Q: What does HSE give for Ga on P's site in zinc-blende GaP [F-43m] (charge +1, spin 3/2, about Td symmetry, nucleus: P with 4 Ga at 2.34 to 2.37 Å, 3.88 Å from the atom with the most spin, mean of 12 alike) (remark: the ground state is unsure; the isotropic part lacks core polarization)?
A: The smallest-magnitude principal value of the ³¹P hyperfine tensor is 9.39 MHz, the middle principal phosphorus-31 HFC value by magnitude is 9.43 MHz and the ³¹P principal hyperfine coupling constant (largest in magnitude) is 30.6 MHz.